First-principles data

## NaTl2Cu2F7 (I4/mmm)
r²SCAN results
formation energy: -2.04 eV atom⁻¹

## monoclinic KLiSiAs2 (C2/m, No. 12)
r²SCAN results
formation energy: -0.54 eV atom⁻¹

## Hf2MoIn (P4/mmm)
r²SCAN results
formation energy: -0.27 eV atom⁻¹

## tetragonal RbPb2Ta3O10 (P4/mmm, No. 123)
r²SCAN results
formation energy: -2.60 eV atom⁻¹